At the HSE06 level, LiCo<sub>4</sub>GaO<sub>8</sub> (F-43m) (temperature: 300) shows a component of the lattice thermal conductivity tensor along c at 300 K (DFT-HSE06, BTE) of 80.95 W/m-K.

According to HSE06+D3, Al<sub>2</sub>TeS<sub>4</sub> (I4/m) (temperature: 300) has a component of the lattice thermal conductivity tensor along c at 300 K (DFT-HSE06, BTE) of 9.06 W/m-K.

At the HSE06 level, cristobalite-type BAsO4 (I-4) (temperature: 300) shows a component of the lattice thermal conductivity tensor along c at 300 K (DFT-HSE06, BTE) of 35.32 W/m-K.

At the HSE06 level, Os2TaAl (Fm-3m) (temperature: 300) shows a component of the lattice thermal conductivity tensor along c at 300 K (DFT-HSE06, BTE) of 48.36 W/m-K.